Calculated properties

r2SCAN shifted to the HSE06 gap run on RaZnAsF in P4/nmm finished: refractive index at long wavelengths = 2.68, electronic permittivity = 7.16, refractive index at 589 nm = 3.00, birefringence at long wavelengths = 0.295, birefringence at 589 nm = 0.494, onset of direct absorption at 1 per μm = 2.38 eV
DFT-r2SCAN run on Ca5Ga in P4/mmm finished: colour CIELAB (L*) = 87, colour CIELAB (a*) = -3, colour CIELAB (b*) = 13, colour CIELAB (C*) = 14
DFT-r2SCAN run on BaMgH3F in Cmcm finished: mean Bader charge (Ba) = 1.52 e, mean Bader charge (Mg) = 1.70 e, mean Bader charge (H) = -0.76 e, mean Bader charge (F) = -0.93 e
r2SCAN+U run on Sr5Cr5O14 in R-3m finished: mean Bader basin volume (Sr) = 15.9 Å³, mean Bader basin volume (Cr) = 7.6 Å³, mean Bader basin volume (O) = 13.2 Å³
r2SCAN+rVV10 run on Tl5Se2I in I4/mcm finished: band centre from the valence band top (filled shells, I 5p) = -2.81 eV
DFT-r2SCAN run on BaMg4Zn4 in P42/nmc finished: nearest neighbours (Zn–Zn) = 2.43 Å, nearest neighbours (Mg–Zn) = 2.74 Å, nearest neighbours (Ba–Zn) = 3.70 Å
DFT-r2SCAN run on Y2Pt2Al3 in C2/m finished: mean Bader charge (Y) = 1.68 e, mean Bader charge (Pt) = -3.48 e, mean Bader charge (Al) = 1.20 e
DFT-r2SCAN run on SrCa2CdF8 in Pmmm finished: energy of formation = -3.8 eV per atom
r2SCAN+rVV10 run on Hg2TeI in Ima2 finished: field gradient Vzz (I) = 14.0 ×10²¹ V/m², field gradient's asymmetry (I) = 0.99, quadrupole coupling size (I) = 233 MHz, highest NQR line (I) = 61.8 MHz
DFT-r2SCAN run on Mg4Zn3 in P6/mmm (remark: metallic, and in good metals electrons carry most of the heat) finished: bulk over shear modulus = 1.84, longitudinal sound speed = 5.03 km/s, transverse sound speed = 2.83 km/s, mean sound speed = 3.15 km/s, Debye temperature = 355 K, minimum lattice thermal conductivity = 0.86 W/(m K)
r2SCAN+rVV10 run on Cs2CaCe2S6 in C2/m finished: hole mass (along b) = 1.8 m_e, hole mass (normal to the bc plane) = 2.1 m_e, hole mass (along c) = 5.7 m_e
DFT-r2SCAN run on ordered ZnSe0.2S0.8 in I-4m2 finished: mean Bader charge (Zn) = 0.94 e, mean Bader charge (Se) = -0.84 e, mean Bader charge (S) = -0.96 e
DFT-r2SCAN run on NbTcO4 in I41md finished: computed band gap = 1.0 eV
r2SCAN+U shifted to the HSE06 gap run on MgNiAs2O7 in P21/c finished: refractive index at long wavelengths = 1.76, electronic permittivity = 3.11, refractive index at 589 nm = 1.79, birefringence at long wavelengths = 0.056, birefringence at 589 nm = 0.059, Abbe number = 44
DFT-r2SCAN run on MgCuAl4 in Cmcm finished: wavelength (dip in reflectance) = 600 nm, reflectance (dip in reflectance) = 70 %
r2SCAN+rVV10 run on Y2AgBi4 in P-4m2 finished: colour CIELAB (L*) = 74, colour CIELAB (a*) = 1, colour CIELAB (b*) = -4, colour CIELAB (C*) = 4